Computed values

optPBE-vdW predicts that monoclinic Fe<sub>2</sub>Pd<sub>4</sub>Ni<sub>5</sub> (C2/m) has a density of states within about 0.4 eV of the Fermi level of 1.047 states/eV per atom, a spin polarisation near the Fermi level of -53.30 % and a largest spin moment on one atom of 2.906 μB.
SevenNet-0+D3(BJ) (machine-learned potential) gives the (010) face of orthorhombic Zn<sub>3</sub>STe<sub>2</sub> (Imm2) (12.4 Å film) a surface energy of 0.38 J/m2.
HSE06+D3 gives an ultrathin sheet of monoclinic InSiTe<sub>3</sub> (C2/m) (2 layers) a cleavage energy of 0.20 J/m2.
r2SCAN+rVV10 predicts that orthorhombic Rb<sub>3</sub>NbSe<sub>2</sub>Te<sub>2</sub> (Fmm2) has a volume of 38.9 Å³/atom.
r²SCAN predicts that a Cd dopant on an Au site in hexagonal NbAu<sub>2</sub> (P6/mmm) (1 in 18) has a density of states within about 0.4 eV of the Fermi level of 0.423 states/eV per atom.
RPA@r2SCAN predicts that tetragonal Ta<sub>2</sub>Pt<sub>2</sub>AlIn (P-4m2) has an energy of mixing from TaPtAl and TaPtIn in the F-43m structure of 17.91 meV/atom.
PBEsol predicts that tetragonal YbRhIn<sub>5</sub> (P4/mmm) (remark: doubtful) has a density of states within about 0.4 eV of the Fermi level of 1.351 states/eV per atom.
r2SCAN+D3(BJ) gives tetragonal MgLa<sub>2</sub>CBi (P4/mmm) (remark: doubtful) a density of states within about 0.4 eV of the Fermi level of 0.453 states/eV per atom.
r2SCAN+rVV10 predicts that the (10-10) face of hexagonal Sc<sub>3</sub>FeGa<sub>3</sub>Sn<sub>2</sub> (P-62m) (18.0 Å film) has a density of states within about 0.2 eV of the Fermi level of 0.399 states/eV per atom.
LDA gives monoclinic CuGaTeS (Cc) (remark: doubtful: it includes the strain energy of another functional's geometry) an energy of mixing from CuGaTe2 and CuGaS2 in the I-42d structure of 30.85 meV/atom.
PBEsol gives the (010) face of monoclinic Cu<sub>2</sub>CdSiS<sub>3</sub>Se (Cm) (15.5 Å film) an electron affinity of 4.31 eV.
r²SCAN predicts that the (100) face of monoclinic Pt<sub>5</sub>Ni<sub>4</sub> (C2/m) (8.0 Å film) has a mean distance to the nearest neighbour of 2.524 Å, a distance between the film's outermost nuclei of 6.529 Å and a shortest distance between two atoms of 2.436 Å.
r2SCAN+SOC predicts that a neutral B interstitial in tetragonal Ca<sub>3</sub>Pd<sub>2</sub> (P4/mbm) (30-atom cell, Ca-rich) (remark: doubtful: it includes the strain energy of another functional's geometry) has a formation energy of 1.22 eV.
MN15-L predicts that Pt2PdTe3Se3 (P31m) has a density of states within about 0.4 eV of the Fermi level of 0.314 states/eV per atom.
r2SCAN+SOC predicts that the (110) face of orthorhombic In<sub>2</sub>NAs (Pmc2<sub>1</sub>) (16.9 Å film) has an electron affinity of 4.75 eV.
r2SCAN+SOC predicts that the (0001) face of rhombohedral Mg<sub>2</sub>Sc<sub>2</sub>Ag<sub>3</sub> (R-3m) (7.1 Å film) has a density of states within about 0.2 eV of the Fermi level of 0.697 states/eV per atom.